First-principles data

PBEsol gives monoclinic CdMnTe₂ [Cm] (under uniaxial strain of -0.75% in the [010] direction) a longest Cd–X distance (X = first-shell neighbor) of 2.800 Å and a ⟨ε_⊥⟩ of 0.277 %.

PBE gives monoclinic PbCdTe₂ [C2/m] (-0.5% isotropic strain within the (001) plane) a longest Cd–X distance (X = first-shell neighbor) of 3.152 Å and a strain component in the direction normal to (001) of 0.462 %.

PBEsol predicts that Cd4S2SeTe [Cm] (+1.5% uniaxial strain along [010]) has a longest Cd–X distance (X = first-shell neighbor) of 2.771 Å and a ⟨ε_⊥⟩ of -0.555 %.

PBE gives orthorhombic Mg₂CdPb [Pmm2] (-2% isotropic strain within the (100) plane) a longest Cd–X distance (X = first-shell neighbor) of 3.427 Å and a strain component in the direction normal to (100) of 1.670 %.